DFT results

Crystal  Space group  Functional  Remark  Result  observed
CsZnF3  Pm-3m  r2SCAN  without LO-TO splitting  highest phonon wavenumber at q = 0 (without LO–TO splitting) 297 cm⁻¹  -
rubidium zirconate  Cmc2_1, orthorhombic  r2SCAN  -  m*_DOS,e 0.47 m_0; effective electron mass m_n* in the direction of lowest mass 0.47 m_0; electron effective mass in the heaviest direction 0.49 m_0; energy separation to the next conduction band at the CBM 1.06 eV; hole density-of-states effective mass 3.95 m_0; minimum eigenvalue of the hole effective-mass tensor 1.30 m_0  -
BaCa3Zr4O12  R-3, rhombohedral  r2SCAN  -  volume 13.5 A^3/atom  -
K2Cu3Se3  P-62m, hexagonal  r2SCAN  -  magnetic moment per atom 0.00 μB/atom  -
Li3SrAg2  P6/mmm, hexagonal  r2SCAN  -  magnetic moment per atom 0.00 μB/atom  -
beryllium tungstate  P2/c, monoclinic  r2SCAN  -  volume 10.5 A^3/atom  -
MoO3·H2O  Cc, monoclinic  r2SCAN+rVV10  -  ΔE_f -1.64 eV per atom  H2MoO4 (white, P-1): formation enthalpy = -256.9 kcal/mol (298 K)
defect chalcopyrite mercury thiogallate  I-4, tetragonal  r2SCAN+rVV10  without LO-TO splitting  highest phonon wavenumber at q = 0 (without LO–TO splitting) 371 cm⁻¹  -
GaSeBr  P3m1  HSE06  -  calculated bandgap 2.61 eV  -
TlHBr2  I4/mcm, tetragonal  r2SCAN+rVV10  -  calculated minimum direct band gap 2.41 eV  -
ZrVAs  I4/mmm, tetragonal  PBEsol  -  ρ_calc 7.42 g cm⁻³; N(E_F) 0.66 per eV per atom  -
MgAl2B6  P6/mmm, hexagonal  r2SCAN  -  magnetic moment per atom 0.00 μB/atom  -
La3NpO8  Pm-3m, cubic  r2SCAN  -  ρ_calc 7.64 g cm⁻³; formation energy with respect to competing phases 70 meV/atom; energy of cohesion 6.61 eV per atom  -
LiZrCl4  P2/m, monoclinic  HSE06+D3  -  volume 21.7 A^3/atom  -
K2TiS3  Cmcm, orthorhombic  HSE06  -  calculated minimum direct band gap 2.10 eV  -
Tl3IBr2  Cmcm, orthorhombic  r2SCAN+rVV10  -  effective mass of electrons 0.34 m_0  -
Ag3AsI6  C2/m, monoclinic  r2SCAN+rVV10  -  volume 31.6 A^3/atom  -
RbTlBi2S4  P2/m, monoclinic  r2SCAN  -  volume 28.1 A^3/atom  -
NaAuTe  P6_3/mmc, hexagonal  r2SCAN  -  ρ_calc 7.22 g cm⁻³; formation energy with respect to competing phases 13 meV/atom; energy of cohesion 2.87 eV per atom; N(E_F) 0.03 per eV per atom  -
orthorhombic silver chromate  -  r2SCAN  -  electronic part of the relative permittivity at the r²SCAN level 6.58  -
LiYPd2As2  P-3m1, trigonal  r2SCAN  -  ΔE_f -0.96 eV per atom  -
Pb2MgF6  P-3m1, trigonal  r2SCAN+rVV10  -  maximum phonon frequency ω_max at the Gamma point (no NAC) 473 cm⁻¹  -
NaIrS2  P-3m1  r2SCAN  -  ρ_calc 6.46 g cm⁻³; formation energy with respect to competing phases -68 meV/atom; energy of cohesion 4.39 eV per atom  -
In2GaAlO6  P-6m2  r2SCAN  -  magnetic moment per atom 0.00 μB/atom  -